Calculated properties

r2SCAN meta-GGA gives Ba2AgZn4Ga3 in P-4m2 a reflectance at 450 nm of 53 %, a reflectance at 550 nm of 59 %, a reflectance at 633 nm of 62 % and a reflectance at 650 nm of 62 %.